We ran LAK on r2SCAN geometries on an In atom (neighbours O at 2.07, 2.10, 2.15 and 2.29 Å; nearest metal Zn at 3.16 Å; 2.15 Å from the defect) with the most spin in its sphere at an O vacancy (charge +1; the missing O was bonded to 2 In and 1 Zn; nearest metals Zn at 1.9 Å, In at 2.2 Å, In at 2.5 Å, Zn at 2.8 Å and Zn at 3.1 Å) in InGaZnO4 quenched into the amorphous state at 270 K ps⁻¹ (remark: not checked against measurements; a learned potential made the glass; the isotropic part lacks core polarization; this form is never the stable one in HSE06) and found that its isotropic ¹¹⁵In hyperfine coupling is 2949 MHz, its principal ¹¹⁵In hyperfine value (smallest in size) is 2872 MHz, its principal ¹¹⁵In hyperfine value (middle in size) is 2876 MHz and its principal ¹¹⁵In hyperfine value (largest in size) is 3098 MHz.

When an In atom (neighbours O at 2.08, 2.09, 2.16, 2.18 and 2.25 Å; nearest metal Ga at 3.18 Å; 4.52 Å from the defect) at an O vacancy (charge +1; the missing O was bonded to 1 In, 2 Ga and 1 Zn; nearest metals Ga at 1.8 Å, In at 1.9 Å, Ga at 2.5 Å, Zn at 2.6 Å and Ga at 3.8 Å) in amorphous indium gallium zinc oxide with an atomic ratio of In:Ga:Zn = 1:2:1 is calculated with HSE06 on r2SCAN geometries (remark: not checked against measurements; a learned potential made the glass; this method's Ga and In couplings were 30 to 70% too small in two measured radicals; the isotropic part lacks core polarization; this form is never the stable one in HSE06), the isotropic ¹¹⁵In hyperfine coupling is 87.0 MHz, the principal ¹¹⁵In hyperfine value (smallest in size) is 85.0 MHz, the principal ¹¹⁵In hyperfine value (middle in size) is 85.0 MHz and the principal ¹¹⁵In hyperfine value (largest in size) is 90.0 MHz.

We ran r2SCAN meta-GGA on an In atom (neighbours O at 2.11, 2.13, 2.16 and 2.18 Å; nearest metal Zn at 3.03 Å; 5.76 Å from the defect) at an O vacancy (charge +1; the missing O was bonded to 2 In, 1 Ga and 1 Zn; nearest metals In at 2.4 Å, In at 2.4 Å, Zn at 2.5 Å, Ga at 2.7 Å and Ga at 3.2 Å) in amorphous indium gallium zinc oxide with an atomic ratio of In:Ga:Zn = 2:1:3 (remark: not checked against measurements; a learned potential made the glass; it may ionize in a larger cell; this method's Ga and In couplings were 30 to 70% too small in two measured radicals; the isotropic part lacks core polarization; this form is never the stable one in HSE06) and found that its isotropic ¹¹⁵In hyperfine coupling is 1640 MHz, its principal ¹¹⁵In hyperfine value (smallest in size) is 1588 MHz, its principal ¹¹⁵In hyperfine value (middle in size) is 1593 MHz and its principal ¹¹⁵In hyperfine value (largest in size) is 1740 MHz.

We ran r2SCAN meta-GGA on an In atom (neighbours O at 2.12, 2.15, 2.17, 2.20 and 2.24 Å; nearest metal Ga at 2.96 Å; 2.19 Å from the defect) at an O vacancy (charge +1; the missing O was bonded to 2 In and 2 Zn; nearest metals Zn at 1.8 Å, Zn at 1.9 Å, In at 2.2 Å, In at 2.6 Å and Ga at 3.3 Å) in amorphous In-Ga-Zn oxide (In:Ga:Zn = 2:1:2) (remark: not checked against measurements; a learned potential made the glass; it may ionize in a larger cell; this method's Ga and In couplings were 30 to 70% too small in two measured radicals; the isotropic part lacks core polarization; this form is never the stable one in HSE06) and found that its isotropic ¹¹⁵In hyperfine coupling is 280 MHz, its principal ¹¹⁵In hyperfine value (smallest in size) is 263 MHz, its principal ¹¹⁵In hyperfine value (middle in size) is 266 MHz and its principal ¹¹⁵In hyperfine value (largest in size) is 310 MHz.

We ran LAK on r2SCAN geometries on an In atom (neighbours O at 2.08, 2.11, 2.11, 2.11 and 2.35 Å; nearest metal Ga at 3.17 Å; 2.85 Å from the defect) at an O vacancy holding two H (charge +1; as two H on metals; the missing O was bonded to 1 In and 3 Ga; nearest metals Ga at 2.1 Å, Ga at 2.3 Å, In at 2.3 Å, Ga at 2.9 Å and In at 3.6 Å) in a-InGaO (In:Ga = 1:5) (remark: a learned potential made the glass; the structure isn't a minimum in HSE06; the isotropic part lacks core polarization; this form is never the stable one in HSE06) and found that its isotropic ¹¹⁵In hyperfine coupling is -57.8 MHz, its principal ¹¹⁵In hyperfine value (smallest in size) is -56.4 MHz, its principal ¹¹⁵In hyperfine value (middle in size) is -56.8 MHz and its principal ¹¹⁵In hyperfine value (largest in size) is -60.1 MHz.

We ran LAK on r2SCAN geometries on an In atom (neighbours O at 2.13, 2.17, 2.25, 2.32 and 2.34 Å; nearest metal Ga at 3.08 Å; 2.16 Å from the defect) with the most spin in its sphere at an O vacancy (charge +1; the missing O was bonded to 1 In, 1 Ga and 1 Zn; nearest metals In at 2.2 Å, Ga at 2.5 Å, Zn at 2.6 Å, Zn at 2.7 Å and In at 3.4 Å) in amorphous indium gallium zinc oxide with an atomic ratio of In:Ga:Zn = 3:2:1 (remark: not checked against measurements; a learned potential made the glass; it may ionize in a larger cell; the isotropic part lacks core polarization; this form is never the stable one in HSE06) and found that its isotropic ¹¹⁵In hyperfine coupling is 3697 MHz, its principal ¹¹⁵In hyperfine value (smallest in size) is 3652 MHz, its principal ¹¹⁵In hyperfine value (middle in size) is 3654 MHz and its principal ¹¹⁵In hyperfine value (largest in size) is 3785 MHz.

When an In atom (neighbours O at 2.12, 2.13, 2.13, 2.15 and 2.18 Å; nearest metal Zn at 2.98 Å; 4.74 Å from the defect) at an O vacancy (charge +1; the missing O was bonded to 1 In and 2 Zn; nearest metals In at 1.7 Å, Zn at 2.1 Å, Zn at 2.7 Å, In at 3.6 Å and In at 3.6 Å) in a-InZnO (In:Zn = 5:1) is calculated with r2SCAN meta-GGA (remark: not checked against measurements; a learned potential made the glass; this method's Ga and In couplings were 30 to 70% too small in two measured radicals; the isotropic part lacks core polarization; this form is never the stable one in HSE06), the isotropic ¹¹⁵In hyperfine coupling is 72.4 MHz, the principal ¹¹⁵In hyperfine value (smallest in size) is 69.7 MHz, the principal ¹¹⁵In hyperfine value (middle in size) is 70.0 MHz and the principal ¹¹⁵In hyperfine value (largest in size) is 77.6 MHz.

We ran r2SCAN meta-GGA on an In atom (neighbours O at 2.02, 2.08, 2.08, 2.11 and 2.31 Å; nearest metal Ga at 3.05 Å; 4.03 Å from the defect) at an O vacancy (charge +1; the missing O was bonded to 2 In, 1 Ga and 1 Zn; nearest metals Ga at 1.6 Å, In at 2.2 Å, In at 2.3 Å, Zn at 2.6 Å and Ga at 3.2 Å) in amorphous In-Ga-Zn oxide (In:Ga:Zn = 3:1:1) (remark: not checked against measurements; a learned potential made the glass; the structure isn't a minimum in HSE06; it may ionize in a larger cell; this method's Ga and In couplings were 30 to 70% too small in two measured radicals; the isotropic part lacks core polarization; this form is never the stable one in HSE06) and found that its isotropic ¹¹⁵In hyperfine coupling is 79.2 MHz, its principal ¹¹⁵In hyperfine value (smallest in size) is 78.1 MHz, its principal ¹¹⁵In hyperfine value (middle in size) is 79.0 MHz and its principal ¹¹⁵In hyperfine value (largest in size) is 80.4 MHz.

When an In atom (neighbours O at 2.04, 2.08, 2.09, 2.22 and 2.29 Å; nearest metal Ga at 3.24 Å; 5.14 Å from the defect) at an O vacancy (charge +1; the missing O was bonded to 3 Ga; nearest metals Ga at 2.0 Å, Ga at 2.0 Å, Ga at 2.4 Å, In at 3.4 Å and Ga at 3.7 Å) in a-InGaO (In:Ga = 1:1) is calculated with r2SCAN meta-GGA (remark: not checked against measurements; a learned potential made the glass; it may ionize in a larger cell; this method's Ga and In couplings were 30 to 70% too small in two measured radicals; the isotropic part lacks core polarization; this form is never the stable one in HSE06), the isotropic ¹¹⁵In hyperfine coupling is 324 MHz, the principal ¹¹⁵In hyperfine value (smallest in size) is 320 MHz, the principal ¹¹⁵In hyperfine value (middle in size) is 321 MHz and the principal ¹¹⁵In hyperfine value (largest in size) is 332 MHz.

When an In atom (neighbours O at 2.13, 2.13, 2.14, 2.17 and 2.19 Å; nearest metal In at 3.22 Å; 4.53 Å from the defect) at an O vacancy (charge +1; the missing O was bonded to 2 Ga and 1 Zn; nearest metals Ga at 1.8 Å, Zn at 2.0 Å, In at 2.5 Å, Ga at 3.0 Å and Zn at 3.2 Å) in amorphous indium gallium zinc oxide with an atomic ratio of In:Ga:Zn = 2:3:1 is calculated with HSE06 on r2SCAN geometries (remark: not checked against measurements; a learned potential made the glass; it may ionize in a larger cell; this method's Ga and In couplings were 30 to 70% too small in two measured radicals; the isotropic part lacks core polarization; this form is never the stable one in HSE06), the isotropic ¹¹⁵In hyperfine coupling is 163 MHz, the principal ¹¹⁵In hyperfine value (smallest in size) is 160 MHz, the principal ¹¹⁵In hyperfine value (middle in size) is 160 MHz and the principal ¹¹⁵In hyperfine value (largest in size) is 169 MHz.

When an In atom (neighbours O at 2.09, 2.12, 2.14, 2.17 and 2.29 Å; nearest metal In at 3.03 Å; 2.27 Å from the defect) at an O vacancy (charge +1; the missing O was bonded to 4 In; nearest metals In at 2.0 Å, In at 2.0 Å, In at 2.3 Å, In at 3.6 Å and In at 3.7 Å) in amorphous indium gallium zinc oxide with an atomic ratio of In:Ga:Zn = 5:1:3 is calculated with HSE06 on r2SCAN geometries (remark: not checked against measurements; a learned potential made the glass; it may ionize in a larger cell; this method's Ga and In couplings were 30 to 70% too small in two measured radicals; the isotropic part lacks core polarization; this form is never the stable one in HSE06), the isotropic ¹¹⁵In hyperfine coupling is 383 MHz, the principal ¹¹⁵In hyperfine value (smallest in size) is 356 MHz, the principal ¹¹⁵In hyperfine value (middle in size) is 360 MHz and the principal ¹¹⁵In hyperfine value (largest in size) is 433 MHz.

When an In atom (neighbours O at 2.07, 2.07, 2.10 and 2.16 Å; nearest metal In at 3.09 Å; 2.15 Å from the defect) at an O vacancy (charge +1; the missing O was bonded to 2 In and 1 Zn; nearest metals In at 2.0 Å, Zn at 2.1 Å, In at 2.2 Å, Ga at 3.5 Å and In at 3.5 Å) in amorphous indium gallium zinc oxide with an atomic ratio of In:Ga:Zn = 4:2:3 is calculated with HSE06 on r2SCAN geometries (remark: not checked against measurements; a learned potential made the glass; it may ionize in a larger cell; this method's Ga and In couplings were 30 to 70% too small in two measured radicals; the isotropic part lacks core polarization; this form is never the stable one in HSE06), the isotropic ¹¹⁵In hyperfine coupling is 1191 MHz, the principal ¹¹⁵In hyperfine value (smallest in size) is 1162 MHz, the principal ¹¹⁵In hyperfine value (middle in size) is 1165 MHz and the principal ¹¹⁵In hyperfine value (largest in size) is 1244 MHz.

We ran r2SCAN meta-GGA on an In atom (neighbours O at 2.06, 2.13, 2.14, 2.19 and 2.24 Å; nearest metal Zn at 2.99 Å; 4.34 Å from the defect) at an O vacancy holding two H (charge +1; as two H on metals; the missing O was bonded to 1 In, 1 Ga and 2 Zn; nearest metals In at 1.8 Å, Zn at 2.2 Å, Zn at 2.2 Å, Ga at 2.3 Å and Zn at 3.5 Å) in amorphous indium gallium zinc oxide with an atomic ratio of In:Ga:Zn = 2:1:1 (remark: a learned potential made the glass; the structure isn't a minimum in HSE06; this method's Ga and In couplings were 30 to 70% too small in two measured radicals; the isotropic part lacks core polarization; this form is never the stable one in HSE06) and found that its isotropic ¹¹⁵In hyperfine coupling is -29.3 MHz, its principal ¹¹⁵In hyperfine value (smallest in size) is -27.5 MHz, its principal ¹¹⁵In hyperfine value (middle in size) is -29.8 MHz and its principal ¹¹⁵In hyperfine value (largest in size) is -30.5 MHz.

When an In atom (neighbours O at 2.10, 2.14, 2.16, 2.20 and 2.21 Å; nearest metal Zn at 2.92 Å; 6.45 Å from the defect) at an O vacancy holding two H (charge +1; as two H on metals; the missing O was bonded to 2 In and 2 Zn; nearest metals Zn at 2.1 Å, In at 2.3 Å, In at 2.5 Å, In at 3.0 Å and Zn at 3.3 Å) in a-InZnO (In:Zn = 2:1) is calculated with HSE06 on r2SCAN geometries (remark: a learned potential made the glass; the structure isn't a minimum in HSE06; this method's Ga and In couplings were 30 to 70% too small in two measured radicals; the isotropic part lacks core polarization; this form is never the stable one in HSE06), the isotropic ¹¹⁵In hyperfine coupling is -23.7 MHz, the principal ¹¹⁵In hyperfine value (smallest in size) is -23.2 MHz, the principal ¹¹⁵In hyperfine value (middle in size) is -23.7 MHz and the principal ¹¹⁵In hyperfine value (largest in size) is -24.1 MHz.

We ran HSE06 on r2SCAN geometries on an In atom (neighbours O at 2.11, 2.15, 2.21, 2.23, 2.24 and 2.26 Å; nearest metal Ga at 2.96 Å; 4.46 Å from the defect) at an O vacancy holding two H (charge +1; as H2; the missing O was bonded to 4 Ga; nearest metals Ga at 1.9 Å, Ga at 2.2 Å, Ga at 2.3 Å, Ga at 2.3 Å and Ga at 3.3 Å) in a-InGaO (In:Ga = 1:2) (remark: not checked against measurements; a learned potential made the glass; this method's Ga and In couplings were 30 to 70% too small in two measured radicals; the isotropic part lacks core polarization; this form is never the stable one in HSE06) and found that its isotropic ¹¹⁵In hyperfine coupling is 29.2 MHz, its principal ¹¹⁵In hyperfine value (smallest in size) is 27.5 MHz, its principal ¹¹⁵In hyperfine value (middle in size) is 27.7 MHz and its principal ¹¹⁵In hyperfine value (largest in size) is 32.4 MHz.

When an In atom (neighbours O at 2.07, 2.10, 2.15, 2.19 and 2.31 Å; nearest metal Ga at 3.18 Å; 5.01 Å from the defect) at an O vacancy (charge +1; the missing O was bonded to 1 Ga and 3 Zn; nearest metals Ga at 1.8 Å, Zn at 1.9 Å, Zn at 2.3 Å, Zn at 2.7 Å and Zn at 3.0 Å) in amorphous indium gallium zinc oxide with an atomic ratio of In:Ga:Zn = 1:3:6 is calculated with LAK on r2SCAN geometries (remark: not checked against measurements; a learned potential made the glass; the isotropic part lacks core polarization; this form is never the stable one in HSE06), the isotropic ¹¹⁵In hyperfine coupling is 55.2 MHz, the principal ¹¹⁵In hyperfine value (smallest in size) is 53.1 MHz, the principal ¹¹⁵In hyperfine value (middle in size) is 53.2 MHz and the principal ¹¹⁵In hyperfine value (largest in size) is 59.3 MHz.